Computed values

MoSi2-type Au2Al (I4/mmm) / TM / formation energy -0.28 eV/atom [measured: Au2Al (phase not stated): formation enthalpy = -25 kcal/mol, or -0.361 eV/atom (298 K)]
SrAuSn₂ (Cmcm) / r²SCAN / formation energy -0.61 eV/atom
La₂Ir₃NiAs₄ (P4̄m2) / r²SCAN / formation energy -0.91 eV/atom
VNiSi (P6₃/mmc) / PET-OMat-S (machine-learned potential) / formation energy -0.49 eV/atom
Sc2Rh4Ni2BC (P4/mmm), 2 + 2 superlattice / GGA-PBEsol / formation energy -0.58 eV/atom
LaPdAlGa (Amm2), 1/1 SL / PET-MAD-S 1.6 (machine-learned potential) / formation energy -0.83 eV/atom
NbCuNi (Pma2), 2/2 SL / HSE (remark: doubtful: it includes the strain energy of another functional's geometry) / formation energy 0.12 eV/atom
Ag2Sb2TeSe (P21/c), 2 + 2 superlattice / PET-OMat-S (machine-learned potential) / formation energy -0.08 eV/atom
CsRbCd₂SbBi (Pma2), 2/2 SL / r²SCAN / formation energy -0.47 eV/atom
LaRh₂Si₂O (I4/mmm) / TM (remark: doubtful: it includes the strain energy of another functional's geometry) / formation energy -1.51 eV/atom
InBiV₂O₈ (I4̄), 1/1 SL / MS0 (remark: doubtful: it includes the strain energy of another functional's geometry) / formation energy -2.07 eV/atom
FeCo₄Pd₃ (I4/mmm) / SOGGA / formation energy 0.07 eV/atom
PtAuNiGa (P4/nmm), 1/1 SL / SevenNet-l3i5 (machine-learned potential) / formation energy -0.28 eV/atom
La2Ce2Au3Ga (Pmm2), 1 + 1 superlattice / PET-OMat-S (machine-learned potential) / formation energy -0.67 eV/atom
KZrO₃ (C2/m) / MACE-MPA-0 (machine-learned potential) / formation energy -2.60 eV/atom
TaNbFe (Fmmm) / HSE / formation energy 0.36 eV/atom
LaCoSi₃ (I4mm) / r²SCAN / formation energy -0.63 eV/atom
RhPb₂ (Cmce) / r²SCAN / formation energy -0.12 eV/atom
NbRu₂Zn (P4/mmm) / PET-MAD-S 1.6 (machine-learned potential) / formation energy -0.32 eV/atom
PtRhIn₄ (Pmmn), 2/2 SL / MACE-MPA-0 (machine-learned potential) / formation energy -0.40 eV/atom
Mo₂SiP (P2₁/c), 2/2 SL / HSE / formation energy -0.45 eV/atom
Pd₂Te (P6₃/mmc) / r²SCAN+rVV10 / formation energy -0.25 eV/atom
Ba₂MgCu₃Sb₂P₂ (Pmm2), 1/1 SL / HSE (remark: doubtful: it includes the strain energy of another functional's geometry) / formation energy -0.63 eV/atom
NiAs-type AlP (P63/mmc) / HSE / formation energy -0.44 eV/atom [measured: AlP (F-43m): formation enthalpy = -166.5 kJ/mol (single crystal, 298 K)]